* free-standing (101) slab of polar orthorhombic (Pca21) Hf<sub>0.5</sub>Zr<sub>0.5</sub>O<sub>2</sub> with 8 cation layers, spontaneous polarization along c, Hf/Zr/Hf/Zr plane sequence, top and bottom surfaces each with 1 HCl added per 37 Å²: r2SCAN+rVV10 (remark: not checked against measurements; it may have no barrier to the lower form; sensitive to the arrangement of H; only metastable; the k-mesh can miss a band edge) ionisation energy (polarization's positive face) 6.37 eV, ionisation energy (polarization's negative face) 8.30 eV, electron affinity (polarization's positive face) 3.13 eV, electron affinity (polarization's negative face) 5.07 eV, calculated band gap (counting any surface states) 3.24 eV
* vacuum-separated ZrO<sub>2</sub> (011) slab containing 12 cation planes and constructed from the nonpolar orthorhombic structure (space group Pbcn), 5.0 x 5.6 x 5.2 Å reference cell for hkl, uncovered surfaces: one-shot HSE06 on r2SCAN+rVV10 orbitals and geometries (remark: this method missed its lab check; the Pbcn crystal isn't quite a minimum; it may have no barrier to the lower form; only metastable; the k-mesh can miss a band edge) ionisation energy (from the bulk band edge, mean of both faces) 7.64 eV